Simulation summary

At the TPSS level, Al3P2N (Imm2, orthorhombic) shows a harmonic mean of the directional hole effective masses of 0.520 m0.